DFT results

With HSE06, we obtain for a (172)-oriented surface of Sn2IF3 (Cmcm, No. 63) (outermost layer Sn2IF3, subsurface Sn2IF3, from the bulk band edges) an ionisation energy of 6.0 eV. With r2SCAN, we obtain for C on N's site next to Ca on Al's site in wurtzite AlN (P63mc) an E_bind for (C_N–Ca_Al)[0] from C_N[0] + Ca_Al[0] (positive if bound) of 0.96 eV, an E_bind for (C_N–Ca_Al)[-1] from C_N[0] + Ca_Al[-1] (positive if bound) of 0.69 eV and an E_bind for (C_N–Ca_Al)[-2] from C_N[-1] + Ca_Al[-1] (positive if bound) of -0.88 eV. Calculations on Ga migration by the interstitial mechanism in Si3N4 (P63/m) (β-phase, charge +1) with HSE06 yield a migration energy along [0 0 1] of 0.04 eV. Calculations on dilute F incorporated on the N sublattice (F_N) in Ti2AlN MAX phase with r2SCAN (remark: with a chemical potential of -3.98 eV for the replaced atom) yield a solution enthalpy referenced to the pure solute element of -2.76 eV. With r2SCAN, we obtain for a (010)-oriented surface of La3SbO3 (C2/m, No. 12) (outermost layer La3SbO3, subsurface La3SbO3) a γ_surf of 1.1 J m⁻². Calculations on Te vacancy in Ag2CdSiTe2Se2 (C2) with DD-RSH-CAM yield a (0/+2) thermodynamic transition level above the valence band edge of 0.50 eV, a (0/+2) thermodynamic transition level below the conduction band edge of 1.09 eV, a (-1/0) thermodynamic transition level above the valence band edge of 1.01 eV, a (-1/0) thermodynamic transition level below the conduction band edge of 0.58 eV, a (-2/-1) thermodynamic transition level above the valence band edge of 1.38 eV and a (-2/-1) thermodynamic transition level below the conduction band edge of 0.22 eV. Calculations on the (110) surface of Zn2SiO5 (Imm2) (ending in half a plane of O over ZnO, from the bulk band edges) with r2SCAN yield an ionisation energy of 7.1 eV. Calculations on Rb2CeBr8 (C2/m, No. 12) with r2SCAN+rVV10 yield a calculated bandgap energy of 1.0 eV. With r2SCAN with HSE06 band edges, we obtain for a Si vacancy defect (Vac_Si) in 9R perovskite barium metasilicate (crystallographic site 6c, frac. coords. [0, 0, 0.38]) an unpaired electron number in the q = +2 state of 0.00, an unpaired electron number in the q = 0 state of 0.00, an unpaired electron number in the q = -2 state of 2, an unpaired electron number in the q = -3 state of 1 and an unpaired electron number in the q = -4 state of 0.00. Calculations on the (10-11) surface of Bi3Te4 (R-3m) (ending in Te over Bi, Te and Bi) with r2SCAN+rVV10 yield an isotropic surface stress f (tensile positive) of 0.7 N/m. Calculations on Li incorporated on the Zn sublattice (Li_Zn) in zinc aluminum selenide (ZnAl2Se4) (I-4, No. 82) with r2SCAN with HSE06 band edges (remark: further charges may be stable) yield a zero-phonon line (ZPL) for electron capture at q = 0 of 2.54 eV, a lattice reorganization energy λ (e⁻ capture, initial q = 0) of 0.57 eV, an average vibrational quantum for electron capture by a centre of charge 0 of 30 meV, a lower bound on the Huang–Rhys factor S for electron capture in charge state 0 of 18.9, a classical barrier for nonradiative electron capture in the 0 charge state of 1.71 eV and a luminescence band maximum for radiative capture of an electron by the defect with charge 0 of 1.97 eV. Calculations on a (110)-oriented surface of AgNTe2 (Cmmm, No. 65) (outermost layer half a plane of Te, subsurface Ag, pattern: 1 of 2 that end so) with r2SCAN+rVV10 yield an isotropic surface stress f (tensile positive) of -0.4 N/m.